Simulation summary

formula & system & theory & remark & result \\
\hline
clean Ru(0001) surface & reaction [C6H17N2Si]* + Ru(EtCp)2 → EtCp* + [C6H17N2Si]Ru(EtCp)* (Ru(EtCp)2 = bis(ethylcyclopentadienyl)ruthenium) at a full inhibitor layer of bis(dimethylamino)dimethylsilane (bound by SiMe2(NMe2)2 → SiC6H17N2* + ½ H2; 1.9 per nm²), in-plane cell area 1.57 nm² & r²SCAN+rVV10 & not checked against measurements; a structure isn't fully relaxed; from a constrained structure, not a true saddle & transition-state energy referenced to the reactants at infinite separation 3.80 eV; energy barrier with respect to the adsorbed state 4.59 eV \\
amorphous SiO2 with 4.1 OH/nm² & reaction [C2H3O2]* + Ru(EtCp)(NC4H4) → EtCp* + [C2H3O2]Ru(NC4H4) (Ru(EtCp)(NC4H4) = (ethylcyclopentadienyl)(pyrrolyl)ruthenium) at a full inhibitor layer of acetic acid (bound by AcOH + OH* → C2H3O2* + H2O; 3.4 per nm²), less one molecule per cell,, in-plane cell area 1.45 nm² & optB88-vdW//r²SCAN+rVV10 & not checked against measurements; from a constrained structure, not a true saddle; one patch of a glass that a learned potential made; the slab has a lower form & transition-state energy referenced to the reactants at infinite separation 1.98 eV; energy barrier with respect to the adsorbed state 3.29 eV \\
amorphous Si3N4 surface with 4.3 NH2 nm⁻² and 4.3 NH nm⁻² & reaction RuCpEt(CO)2 → Ru(C5H5)Et(CO)* + CO (RuCpEt(CO)2 = dicarbonyl(cyclopentadienyl)(ethyl)ruthenium) at a full inhibitor layer of acetic acid (bound by AcOH + NH2* → C2H3O2* + NH3; 4.3 per nm²), less one molecule per cell,, in-plane cell area 1.16 nm² & optB88-vdW//r²SCAN+rVV10 & not checked against measurements; an unconfirmed saddle; its edge-sharing tetrahedra may be unusually reactive; one patch of a glass that a learned potential made; the slab has a lower form & transition-state energy referenced to the reactants at infinite separation 1.28 eV; energy barrier with respect to the adsorbed state 2.30 eV; TS energy on the inhibited surface relative to that on the uninhibited surface, each at its best site 0.10 eV \\
clean W(110) surface & reaction HfCl4 → HfCl3* + Cl* at a full inhibitor layer of bis(dimethylamino)dimethylsilane (bound by SiMe2(NMe2)2 → SiC4H12N* + C2H6N*; 1.3 per nm²), less one molecule per cell,, in-plane cell area 1.48 nm² & r²SCAN+rVV10 & not checked against measurements & transition-state energy referenced to the reactants at infinite separation -2.75 eV; energy barrier with respect to the adsorbed state 0.20 eV; TS energy on the inhibited surface relative to that on the uninhibited surface, each at its best site 0.27 eV; ΔE_rxn (separated reactants → adsorbed products) -2.85 eV \\
amorphous Al2O3 with 7.2 OH per nm² & reaction O-H* + WCl5 → O-WCl4* + HCl at a full inhibitor layer of bis(dimethylamino)dimethylsilane (bound by SiMe2(NMe2)2 + H* → SiC4H12N* + C2H7N; 1.8 per nm²), less one molecule per cell,, 1.11 nm² cell & HSE06-D3(BJ)//r²SCAN+rVV10 & not checked against measurements; one patch of a glass that a learned potential made; the slab has a lower form & transition-state energy referenced to the reactants at infinite separation -1.47 eV; energy barrier with respect to the adsorbed state 0.64 eV; TS energy on the inhibited surface relative to that on the uninhibited surface, each at its best site 0.07 eV; ΔE_rxn (separated reactants → adsorbed products) -2.38 eV; net reaction energy with reactants and products at infinite separation -1.93 eV \\
amorphous SiBCN with 8 at.% H (Si28B24N54C8H10 model) & reaction Si-C + H2O → Si-OH + H-C of one molecule with one Si-C bond, one representative site, d(Si–C) = 1.9 Å, attacked Si bound to 2 N + 2 C, leaving C to 2 B + 2 Si, ∠Si–C–X = 95°, 115°, 130° & r²SCAN+rVV10 & barely checked against measurements; the glass is a bond-switching model; other bonds change too; this glass's gap and easiest reactions may be those of defects; probably about 0.2 eV too low, to judge by coupled cluster on molecules; the attacked bond doesn't fully break & transition-state energy relative to the gas-phase molecule and pristine glass 2.23 eV; reaction barrier measured from the molecule's most stable state beside the bond 2.52 eV \\
clean Mo(110) surface & reaction Mo(NtBu)2(NMe2)2 → Mo(NtBu)(NMe2)2* + NtBu* (Mo(NtBu)2(NMe2)2 = bis(tert-butylimido)bis(dimethylamido)molybdenum) at a full inhibitor layer of acetylacetone (enol) (bound by Hacac → C5H7O2* + ½ H2; 3.3 per nm²), in-plane cell area 1.54 nm² & optB88-vdW//r²SCAN+rVV10 & not checked against measurements; from a constrained structure, not a true saddle; its electronic state is in doubt; the inhibitors move aside, over an unknown barrier & transition-state energy referenced to the reactants at infinite separation 5.61 eV; energy barrier with respect to the adsorbed state 6.60 eV; TS energy on the inhibited surface relative to that on the uninhibited surface, each at its best site 9.83 eV \\
TiN(100) (clean surface) & reaction Ru(tmm)(CO)3 → Ru(tmm)(CO)2* + CO* (Ru(tmm)(CO)3 = tricarbonyl(trimethylenemethane)ruthenium) at a full inhibitor layer of trichloro(propyl)silane (bound by Si(nPr)Cl3 → SiC3H7Cl2* + Cl*; 1.7 per nm²), less one molecule per cell,, in-plane cell area 1.78 nm² & optB88-vdW//r²SCAN+rVV10 & not checked against measurements; from a constrained structure, not a true saddle; its electronic state is in doubt & transition-state energy referenced to the reactants at infinite separation -0.34 eV; energy barrier with respect to the adsorbed state 0.96 eV; TS energy on the inhibited surface relative to that on the uninhibited surface, each at its best site 0.23 eV \\